MnIrPt2 [P4/mmm], neutral Mn-on-Ir antisite, 32-atom cell; r2SCAN; mean outward shift of the defect site's first shell of neighbours: 0.006 Å; largest shift of a host atom: 0.070 Å
Ga2AsSb [P21], (100) surface, 11.4 Å film; PBEsol; work function: 4.52 eV
3R-silver aluminate, ruthenium on the silver site, 1 out of 7; PBEsol (remark: doubtful: differences from other cells or methods may come from unequal k-meshes, smearings or other settings); largest spin moment on one atom: 1.659 μB
tetragonal RbCaCl3 (rubidium calcium chloride) [P4/mbm], (101) surface plane, thickness t = 8.7 Å; HSE06; electron affinity: 1.95 eV
Ti3Pd2Al2 [R-3m], neutral Al vacancy, 28-atom cell; r2SCAN (remark: doubtful); density of states within about 0.4 eV of the Fermi level: 0.715 states/eV per atom; spin polarisation near the Fermi level: 15.70 %; net spin moment of the cell: 6.872 μB; largest spin moment on one atom: 0.816 μB
CrSeI [Pmmn]; r2SCAN; largest spin moment on one atom: 3.156 μB
tetragonal TiTe (titanium monotelluride) [P4/nmm], two-dimensional structure, 2-layer stack; HSE06+D3(BJ); work function: 3.81 eV
(11-20) trigonal MgSnCoF6 surface [P312], thickness t = 10.6 Å; HSE06; largest spin moment on one atom: 2.721 μB
(0001) trigonal CoNi2Cu2 surface [P-3m1], thickness t = 10.2 Å; HSE06; work function: 4.62 eV
(100) tetragonal BaMnPF surface [P4/nmm], thickness t = 3.9 Å; r2SCAN; density of states within about 0.2 eV of the Fermi level: 0.232 states/eV per atom; spin polarisation near the Fermi level: -12.67 %; largest spin moment on one atom: 3.634 μB
Ti2MnF9 [P-3m1]; PET-OMat-S (machine-learned potential); elastic constant C44: 58.88 GPa; Poisson's ratio (Hill average): 0.315
(100) tetragonal Cs2GeI4 surface [I4/mmm], thickness t = 8.7 Å; r2SCAN; surface energy: 0.15 J/m²
tetragonal Sc3Pd12Sn [P4/mmm], neutral palladium vacancy (site 2 of 5), vs. pure elements, 32 atoms/cell; MACE-MPA-0 (machine-learned potential); defect formation energy: 1.17 eV
monoclinic Al2Se3 (aluminum selenide) [Cm]; HSE06 (remark: doubtful); mean electron mass: 0.36 electron masses
Ba2Cu3O5 [Cmmm], neutral Cu vacancy (site 2 of 2), 50-atom cell, from the pure elements; r2SCAN; defect formation energy: 1.27 eV
monoclinic Lu2CCl2 [C2/m]; SCAN+rVV10; volume: 19.9 Å³ per atom